Calculated properties

PBE0-D3(BJ)//ωB97X-D3(BJ) gives the gas-phase dissociative electron attachment e⁻ + SiF3(NEtMe) → SiF3 + NEtMe⁻ (remark: not checked against measurements) a reaction threshold energy from thermochemistry at 0 K of 3.80 eV. HSE06 + Boltzmann transport with a constant mean free path gives HfIrGe (space group Pnma) (r2SCAN structure, axes b < a < c) (remark: not checked against measurements) an orbital contribution to the transverse MR ratio (3-axis avg., B·λ = 100 T·nm) of 0.91 %, an orbital contribution to the transverse MR ratio (3-axis avg., B·λ = 1000 T·nm) of 32 %, a longitudinal orbital MR ratio [ρ(B) − ρ(0)]/ρ(0) at Bℓ = 100 T nm, three-axis mean of 0.69 % and a longitudinal orbital MR ratio [ρ(B) − ρ(0)]/ρ(0) at Bℓ = 1000 T nm, three-axis mean of 19 %. rev-vdW-DF2 gives MoCl* on Si-terminated tetragonal MoSi2(112) with O* preadsorbed at 12.1 nm⁻² (1.24 nm² cell) (remark: the surface itself rearranges; the layer rearranges into a higher form than its reference, and a lower one may exist; an adsorbed atom has sunk below the surface; the layer has a lower arrangement that the search missed; may include a further rebuilding of the surface) a net Bader charge of the adsorbate of -0.20 e, a ΔΦ_ads of 0.17 eV and a highest-frequency harmonic mode of the adsorbate of 289 cm⁻¹. r2SCAN+rVV10 predicts that pseudomorphic Al on Nb(100) (1 monolayer) has a work function Φ of 3.90 eV, a shortest distance between the first layer and substrate Nb atoms of 2.73 angstrom, a Bader charge per atom in the first layer of -0.04 e and an abs(m_s) per atom in the topmost layer, Hirshfeld partitioning of 0.00 Bohr magnetons. r2SCAN+rVV10 gives the etch step *AlF2 + HCl(g) → *AlF2-Cl + H (on 1 N) (HCl splitting its H-Cl bond) on AlN(0001), with three F for every four top Al atoms (1.00 nm² cell) (remark: not checked against measurements; a higher saddle may lie on the way; a lower path may exist; other bonds change too; the polar slab has an unscreened field; the product isn't quite the equation's; the saddle covers only a later part of the step; the saddle covers only part of the step) a reverse activation barrier, E_a,rev of 0.86 eV. DFT-PBEsol predicts that the band of the antisymmetric C-H stretch of CH3 bonded to C (6 modes per cell) at the reacting site after the step AsH2C(CH3)3(g) → AsHC(CH3)3* + H* (at two bonded surface atoms (bare Al and bare As)) on clean AlAs(110) (1.4 nm² cell) (remark: not checked against measurements; the product may have lower forms) has an infrared intensity per cell for polarization perpendicular to the surface of 37 km/mol. ωB97M-V//r2SCAN+rVV10 gives 1-hexene adsorbed on methylated a-SiO2 (SiOCH model) with 2.8 Si-CH3 and 1.4 OH per nm² (1.45 nm² cell) (remark: not checked against measurements; one patch of a glass that a learned potential made; the slab may have a lower form) a molecular ΔE_ads (negative for binding) of -0.70 eV. r2SCAN+rVV10 gives NH2 on (2×1) Si0.5Ge0.5(100) with the dimer dangling bonds saturated by chlorine, one Cl per dimer atom (coverage 0.82 per nm², intact) (remark: not checked against measurements; distant slab atoms move, so it may depend on the cell's size; one random arrangement of the alloy; at best metastable, as a reacted form is lower in r2SCAN+rVV10; a bond of the surface opens) an adsorption energy (negative if bound) of -2.08 eV. RPBE//rev-vdW-DF2 predicts that Co(CO)4* on Si-terminated CoSi2(111) precovered with 16.1 Si*/nm² (1.12 nm² cell) (remark: the same calculation in rev-vdW-DF2 missed its lab check on clean surfaces) has an adsorption energy E_ads (negative = bound) of -0.54 eV and a coverage-induced change in adsorption energy from the clean surface (positive if weaker) of 0.04 eV. ωB97M-V//ωB97X-D3(BJ) gives the gas-phase dissociative ionization e⁻ + BuPO3H2 → CH3CHCH2CH2P(O)(OH)2⁺ (rearranged) + H + 2 e⁻ (parent molecule: butylphosphonic acid) (remark: not checked against measurements) a reaction threshold energy from thermochemistry at 0 K of 9.69 eV. HSE06-D3(BJ)//r2SCAN+rVV10 gives the reaction O-H* + Ru(PhEt)(Et-chd) → O-Ru(PhEt)(Et-chd·H)* (Ru(PhEt)(Et-chd) = (1-ethyl-1,4-cyclohexadiene)(ethylbenzene)ruthenium) on amorphous WO3 with 4.1 × 10¹⁴ OH/cm² (model of W native oxide) (1.46 nm² cell) (remark: r2SCAN+rVV10 missed its lab check on barriers; a higher saddle may lie on the way; a lower path may exist; an electron probably moves on adsorption; crowded by its periodic images; its electronic state is in doubt; may be too low, as electrons probably enter the slab's coarsely sampled conduction band; one patch of a glass that a learned potential made; the adsorbed molecule is an ion) an activation barrier from the adsorbed state of 1.36 eV. LC-ωPBE-D3(BJ)/SMD//B3LYP-D4 gives the aqueous reaction CH3C(O)OOH + GeF3(SnH3) → CH3COOH + GeF3(OSnH3) (undissociated molecules at 1 mol/L in pure water, no explicit solvent) (remark: checked against only a few measurements) a reaction free energy at 25 °C of -329.4 kJ/mol. ωB97X-D3(BJ) predicts that the transition state of the gas-phase oxidative addition Rh(C2H4)(acac) + H2O → RhH(C2H4)(acac)(OH) (singlet path; acac: acetylacetonate) has a magnitude of ν_imag of 978 cm⁻¹ and a Hirshfeld partial charge summed over the first reactant's atoms of 0.18 e. HSE06 on r2SCAN geometries gives an O atom (bonded to 3 In and 1 Zn at 1.95 to 2.34 Å) in a-InGaZnO (In:Ga:Zn = 4:2:3) (defect-free, quenched sample 3) (remark: such values missed their lab check; a learned potential made the glass) a ¹⁷O quadrupole coupling constant (C_Q) of 2.86 MHz. LAK with a full core hole on r2SCAN geometries predicts that an O atom (neighbours In at 2.09 Å (which has 6 O), In at 2.13 Å (5 O), In at 2.13 Å (5 O)) in amorphous oxide of In and Ga in the atomic ratio 3:1 (defect-free, quenched sample 1, rearranged to a lower form, 1 eV broadening, energy scale calibrated to ZnO's measured peak) (remark: not checked against measurements; a learned potential made the glass) has an oxygen K-edge photoabsorption cross section at peak 1 of 3 of 0.87 Mb, an O K-edge XANES peak height (absolute cross section, 2nd of 3 peaks) of 0.81 Mb and an O K-edge absorption cross section at the 3rd of 3 peaks of 0.41 Mb. RPBE//r2SCAN+rVV10 gives the reaction C5H5* + H* → CpH (ligand's removal by adsorbed hydrogen; following CpH → C5H5* + H*) on bare Mo(110) facet (1.12 nm² cell) (remark: not checked against measurements) an energy change of reaction, final state = separated products of 1.75 eV, a reaction energy to the adsorbed products, before desorption of 0.75 eV and a product desorption energy of 1.00 eV.